First-principles data

* N on O's site near the interface of amorphous Al2O3 on amorphous InGaZn4O7, 1.0 Å into the amorphous InGaZn4O7 from interface 1, at a site bonded to 1 Al + 2 Ga + 1 Zn: r²SCAN (remark: one site in one model; a metastable level in HSE06; the glass itself may hold the carrier; a nearby site is lower; a lower state of another sort isn't counted; includes a wider rearrangement of the stack; not converged with the cell's size; an unsure charge correction; the same calculation in HSE06 missed its lab check) transition level above valence band of amorphous InGaZn4O7 (+5/+4) 0.45 eV
* N-decorated O vacancy near the interface of amorphous HfO₂ on amorphous InGaZn₄O₇, within non-crystalline InGaZn₄O₇, 2.7 Å from interface no. 1: r²SCAN (remark: one site in one model; the glass itself may hold the carrier; the defect moves or rebonds away from this site; includes a wider rearrangement of the stack; an unsure charge correction; its depth differs with its charge; the same calculation in HSE06 missed its lab check) transition level above valence band of amorphous InGaZn4O7 (+4/0) 1.17 eV, transition level above valence band of amorphous InGaZn4O7 (+4/-1) 1.17 eV